Calculated properties

Crystal; Space group; System; Method; Remark; Result
gas-phase DEA reaction TiFCl₂ + e⁻ → TiCl₂ + F⁻; -; -; ωB97M-V//ωB97X-D3(BJ); not checked against measurements; thermodynamic threshold (T = 0 K) 2.64 eV
pyrrole adsorbed on hydroxylated α-Al2O3(0001), with 15.3 bridging OH per nm²; -; coverage 0.73 per nm², intact; r2SCAN+rVV10; -; "deformation energy of the substrate 0.04 eV; E(adsorbate in adsorbed geometry) − E(relaxed free adsorbate) 0.02 eV; interaction energy of the strained adsorbate and surface in the distortion/interaction analysis -0.72 eV; dispersion component of the adsorption energy from the nonlocal correlation functional -0.21 eV"
reactant complex of the gas-phase protolysis Cu(acac)2 + N2H4 → Cu(NH2NH)(acac) + Hacac; -; "doublet; Hacac: acetylacetone (enol), acac: acetylacetonate"; ωB97X-D3(BJ); -; "ΔS with respect to the free reactants at 298 K and 1 bar -143.4 J/(mol K); q_Hirshfeld (first reactant fragment) -0.07 e; net spin population on the first reactant fragment 1.00"
amorphous Si₃N₄ with 4.3×10¹⁴ cm⁻² NH₂ and 4.3×10¹⁴ cm⁻² NH; -; TiBr4 adsorbed, slab cell with a surface area of 1.16 nm²; HSE06-D3(BJ)//r2SCAN+rVV10; "not checked against measurements; includes a surface proton's move; one patch of a glass that a learned potential made; the slab has a lower form"; E_ads of the molecule (negative = bound) -2.26 eV
indium gallium zinc oxide; R3m, rhombohedral; substitutional cadmium impurity at the indium site (Cd_In); HSE; "may be too shallow; not checked against measurements"; emission linewidth at 300 K for electron capture by the 0 charge state 0.49 eV
c-boron nitride; -; complex formed by an interstitial hydrogen atom and a missing nitrogen atom (Hᵢ–V_N), ground-state structure at each charge state q; DD-r2SCAN; not checked against measurements; "lowest eigenvalue of the elastic dipole tensor in charge state 0 (positive for lattice expansion) -7.0 eV; median of the three elastic dipole tensor eigenvalues for the defect with charge 0 (positive when the crystal tends to expand) -7.0 eV; highest principal component of the elastic dipole tensor, P_max (charge state 0, positive for expansion of the host) 25.4 eV"
rearranged form of bare C54-TiSi2(001), after adsorbing 3.8 Cl per nm²; -; reaction 1/2 Cl2(g) → Cl(surface), A = 1.57 nm² per surface cell; r2SCAN+rVV10; "not checked against measurements; a rebuilt layer, which a real surface needn't reach"; "average reaction energy from zero to this coverage -2.79 eV; mean differential reaction energy over the coverage step from 0.6 per nm² to this coverage -2.76 eV"
CO adsorbed on Mo(110) precovered with 11.4 O per nm²; -; 1.75 nm² cell; optB88-vdW//rev-vdW-DF2; "the same calculation in rev-vdW-DF2 missed its lab check on clean surfaces; the layer rearranges into a higher form than its reference, and a lower one may exist; the layer has a lower arrangement that the search missed"; adsorption energy E_ads (negative = bound) -1.13 eV
lone iridium adatom on suspended monolayer graphene with a subnanometre one-ring pore (six C atoms removed) whose 6 edge atoms are each capped by one hydrogen atom; -; -; rev-vdW-DF2 on r2SCAN+rVV10 geometries; "the same calculation in r2SCAN+rVV10 missed its lab check; a lower state that displaces an atom of the sheet isn't counted"; "E_sheet + E_free atom − E_sheet+atom at the most stable site 2.38 eV; energy of the most strongly bound site measured from the adatom state on the pristine sheet -0.88 eV"
B-O bond cleavage in B(OH)₂-OSi(OH)₃ (a borosilicate glass cluster model) by H₃PO₄ with H₃O⁺ in aqueous solution; -; 3 additional explicit water molecules, 1 M preassociated etchant, associative pathway; LC-ωPBE-D3(BJ)/SMD//B3LYP-D4; this method missed its lab check; "Gibbs free energy of the reactant complex relative to the separated reactants at 25 °C 13.1 kJ mol⁻¹; Gibbs free energy of the first transition state (B-O bond formation) relative to the separated reactants at 25 °C 46.2 kJ mol⁻¹; free energy of intermediate 1 (adduct) at 25 °C with respect to the separated reactants 27.2 kJ mol⁻¹; relative free energy at 25 °C of the adduct formed as the second intermediate, with the sum of the isolated reactants set to zero 51.8 kJ mol⁻¹; Gibbs free energy change from the separated reactants to the product complex at 25 °C 34.2 kJ mol⁻¹"
Si(100)-(2×1), with one H on each dimer atom; -; "etch step (*O)2(*SiH)SiF + HF(g) → (*O)2SiF2 + *SiH2 (HF breaking the Si-Si dimer bond; O inserted in two of its back bonds), 1.18 nm² cell"; r2SCAN+rVV10; -; "r(Si-F) at the TS, bond formed 1.98 Å; r(Si-H) at the TS, bond formed 1.82 Å; r(F-H) at the TS, bond broken 1.17 Å; Si-Si distance at the transition state, a bond that the reaction breaks 2.76 Å; lower bound on the imaginary frequency of the transition state 940 cm-1"
OH-functionalized 4H-SiC(0001) with one group on each top-layer Si atom; -; reaction OH* + aniline → NHPh* + H2O, 10 Pa gas pressure, 0.98 nm² cell; transition-state theory on HSE06-D3(BJ)//r2SCAN+rVV10; "not checked against measurements; on the hexagonally stacked one of this polytype's two terraces; with estimated vibrations"; "Arrhenius desorption energy E_des of the gaseous product, T = 250 °C 0.44 eV; log10 of the desorption rate constant of the gaseous product in s⁻¹ at 250 °C 12.2"